Computed values

crystal, symmetry, method, single-crystal elastic constant C44 [GPa], Poisson's ratio (Voigt–Reuss–Hill average)
tetragonal Pt-Ag-Cu compound PtAgCu2, #119, MACE-MPA-0 (machine-learned potential), 54.38, 0.388